DFT results

Q: What does DD-PBE0 on HSE06 geometries give for the V_Ga-In_Ga associate in GaN (charge -2, spin 1/2, about Cs symmetry, nucleus: Ga with 4 N at 1.94 to 1.95 Å, 4.4 Å from the atom with the most spin, mean of 2 alike)?
A: The quadrupole coupling eQVzz/h of ⁶⁹Ga is 2.49 MHz and the net spin on the atom (in its Voronoi cell) is 0.001 electrons.